With transition-state theory on r2SCAN+rVV10, we obtain for the reaction SiH3Me → SiH2Me* + H* (SiH3Me = methylsilane) on amorphous HfO2 with 6.7 OH per nm² (1.19 nm² cell, gas at 10 Pa) (remark: this method missed its lab check on sticking probabilities; one patch of a glass that a learned potential made; with estimated vibrations) a lg(A/s⁻¹) for the forward reaction of the adsorbed reactant, T = 250 °C of 11.0 and a log10(k/s⁻¹) from the adsorbed state at 250 °C of 3.8.